According to HSE06, Ta_Pt in intermetallic CoPt3 [Pm-3m] (1 of 24 replaced) has an electronic DOS in a window of about ±0.4 eV centered on the Fermi energy of 0.470 states/eV per atom, a spin polarisation of the electronic states near the Fermi level of -5.65 % and a largest atomic spin magnetic moment of 2.516 μB.

At the PBEsol level, intermetallic Ru3NiAl4 [I4/mmm] (remark: doubtful) shows an electronic DOS in a window of about ±0.4 eV centered on the Fermi energy of 0.470 states/eV per atom.

According to TM, Hg_Cd (site 1 of 3) in Br3 Cd3 Sb1 [Pm] (1 of 12 replaced) (remark: doubtful: it includes the strain energy of another functional's geometry) has an energy of substitution of 0.31 eV.

At the HSE12s level, neutral V_As (next to 6 Cu and 1 Mg) in MgCuAs (magnesium copper arsenide) [P3m1] (54-site supercell) (remark: doubtful: the average over energy may be far from the value at the Fermi level itself, and can even change the other way) shows an electronic DOS in a window of about ±0.4 eV centered on the Fermi energy of 0.094 states/eV per atom.